crystal; system; theory; remark; vertical (+2 → +1) level relative to the valence band maximum of 4H-SiC [eV]; reorganization energy in the final charge state, q = +2 → +1 [eV]; vertical (+1 → +2) level relative to the valence band maximum of 4H-SiC [eV]; reorganization energy in the final charge state, q = +1 → +2 [eV]; ΔQ (+2/+1) [amu^½ Å]
V_Si near the interface of SiO₂ on the 4H polytype of SiC, (112̄0) face; in 4H-SiC, d = 3.8 Å from interface 1, site CN = 4 (C); DFT-HSE06; "one site in one model; the defect moves or rebonds away from this site; this method missed its lab check"; 1.51; 0.37; 0.75; 0.38; 0.8